First-principles data

Within r²SCAN, the Σ19 (116)[1-10] symmetric tilt grain boundary in bcc V (remark: this method missed its lab check) is found to have an interfacial energy of the grain boundary of 1.106 J m-2 and a ΔV/A of 0.08 Å.
K3Au5Pb [Imma] (r2SCAN structure, axes a < c < b) was studied in HSE, where its areal ballistic conductance for transport normal to the (111) plane equals 0.206 ×10¹⁵ S/m².
C2H2* → CHC* + H* on Rh(111) precovered with 4.0 CH3C/nm² (supercell area of 1.01 nm²) was studied in harmonic transition-state theory on rev-vdW-DF2 (remark: this method missed its lab check on clean surfaces' barriers; any barrier to entering the layer is left out), where its log10 of the reactive sticking probability at 300 °C, assuming no blocking by the layer equals 0.0.
Within one-shot HSE06 on r²SCAN+rVV10 orbitals and geometries, a free-standing (100) film of 7 cation layers cut from monoclinic (P21/c) ZrO2 (bare) (remark: not checked against measurements; the k-mesh can miss a band edge) is found to have an EA (bulk band edge, higher-vacuum-level surface) of 3.20 eV and a depth of the bulk conduction band minimum below vacuum on the lower-vacuum-level side of 2.91 eV.
the gas-phase reaction Pd(PF3)3 → Pd(PF3)2 + PF3 was studied in ωB97M-V//PBE0-D3(BJ) (remark: not checked against measurements), where its bond dissociation enthalpy (BDE) at 298 K equals 91.6 kJ/mol, its Gibbs energy change on reaction at 298 K and 1 bar equals 48 kJ/mol, its Gibbs energy change on reaction at 500 K and 1 bar equals 15 kJ/mol and its Gibbs energy change on reaction at 700 K and 1 bar equals -17 kJ/mol.
a single gas-phase pair of neutral V and Cu atoms (lowest state identified, spin-unrestricted SCF) was studied in scalar-relativistic MP2 (remark: unlike r2SCAN's), where its net number of unpaired spins at a separation of 0.5 Å equals 0.00.
The Sn_Si–C_Si center in alpha-quartz silica (charge +1, spin 1/2, about C1 symmetry, nucleus: Si with 4 O at 1.61 to 1.62 Å, 4.16 Å from the atom with the most spin) was studied in r²SCAN on HSE06 geometries (remark: the isotropic part lacks core polarization), where its Fermi-contact hyperfine coupling a for silicon-29 equals -0.99 MHz and its A_dip(²⁹Si) (A∥ = A_iso + 2A_dip) equals -0.39 MHz.
NH2 adlayer on the Co/Si-terminated CoSi2(110) surface (supercell area of 1.21 nm²) was studied in rev-vdW-DF2 (remark: the surface itself rearranges; at best metastable in rev-vdW-DF2), where its work function at a coverage of 14.0 per nm² equals 2.51 eV and its mean Bader charge per adsorbate at 14.0 per nm² equals -0.70 e.
Within PBEsol on HSE06 geometries, the model's 7 Al atoms bonded to three O and one N in the amorphous Al2O3 in a stack of GaN(0001)–Al2O3 interface structure (remark: atoms' shifts narrowly missed their lab check; one small model of the interface; the glass has partly ordered; the frozen core made Al's shifts 12% off in test molecules) is found to have a mean initial-state ΔBE(Al 2p) relative to the a-Al2O3 interior average of 0.04 eV, a lowest initial-state shift ΔEB of the Al 2p level relative to its mean in the interior of the amorphous Al2O3 of -0.13 eV and a highest Al 2p core-level BE shift excluding final-state effects, referenced to the mean line inside the amorphous Al2O3 of 0.21 eV.
Within HSE06 on r²SCAN geometries, an O atom (bonded to 1 Ga and 3 Zn at 1.95 to 2.01 Å) in a-InGaZnO (In:Ga:Zn = 1:1:2) (sample 1, generated by quenching, no defect introduced) (remark: such values missed their lab check; a learned potential made the glass) is found to have a ¹⁷O NMR quadrupolar coupling parameter C_Q of 2.44 MHz.
Within r²SCAN on r²SCAN+rVV10 geometries, a surface O atom (bonded to Ir, and to C and Al of the adsorbate; 0.9 Å above the adsorbate-free surface's top heavy atom) beside reacted AlHMe2 (split into CH3Al (on Ir and O), H (on Ir) and CH3 (on O)) on p(2×2)-O/Ir(111) (0.25 ML, fcc hollow) (surface concentration Γ = 0.98 nm⁻²) (remark: other products may be lower) is found to have an initial-state Bader charge of O (no core hole) of -1.27 e and a Bader charge on core-ionised O, counting the hole's positive charge of -0.79 e.
Within RPBE + dilute-defect thermodynamics, the Si_Ti defect in TiSi2 (titanium disilicide) [Cmcm] (remark: not checked against measurements) is found to have an effective formation energy at 300 °C in the stoichiometric crystal of 2.32 eV, an apparent activation energy of defect formation at 300 °C for a 0.2 at.% Si excess of 1.10 eV and an apparent activation energy of defect formation at 300 °C for a 0.2 at.% Ti excess of 4.60 eV.
Within ωB97X-D3(BJ), gaseous SiH3(iPr-amd)⁻ (doublet, anion of: (N,N'-diisopropylacetamidinato)silane) (remark: the ion is at best metastable) is found to have a minimum bond angle θ(H–Si–N) of 94 degrees, a largest H–Si–N bond angle of 164 degrees and a bond angle ∠(N–Si–N) of 70 degrees.
An O atom (bonded to 2 Ga and 1 Zn; 3.49 Å from the defect) at an O vacancy (charge +2; the missing O was bonded to 1 In, 1 Ga and 1 Zn; nearest metals In at 2.6 Å, Zn at 2.9 Å and Zn at 3.4 Å) in low-density a-InGaZnO4 (ρ = 5.24 g/cm³) was studied in HSE06 on r²SCAN geometries (remark: such values missed their lab check; a learned potential made the glass; includes a lasting rearrangement of the glass), where its ¹⁷O NMR quadrupolar coupling parameter C_Q equals 6.05 MHz.
Within transition-state theory on HSE06-D3(BJ)//r²SCAN+rVV10, the reaction N-H* + MoO2(acac)2 → N-MoO2(acac)* + Hacac (MoO2(acac)2 = bis(acetylacetonato)dioxomolybdenum) at a full inhibitor layer of acetylacetone (enol) (bound by Hacac + NH2* → C5H7O2* + NH3; 3.4 per nm²), less one molecule per cell, on amorphous Si3N4 with 4.3 NH2 and 4.3 NH per nm² (1.16 nm² cell, gas at 10 Pa) (remark: not checked against measurements; its edge-sharing tetrahedra may be unusually reactive; one patch of a glass that a learned potential made; the slab has a lower form; with estimated vibrations) is found to have a log10 of the reverse rate constant in s⁻¹ at 250 °C of 3.2 and a lg of the reactive collision probability at the surface at 250 °C of -17.9.
dimethylaluminum chloride (DMAC) adsorbed on Cl-terminated Ge(111) with one Cl per outermost Ge atom (adsorbed without dissociation, 0.80/nm²) was studied in ωB97M-V//r²SCAN+rVV10 (remark: not checked against measurements; counts from the monomer, though the vapour can be largely dimers), where its Ead (negative values indicate attraction to the surface) equals -0.41 eV.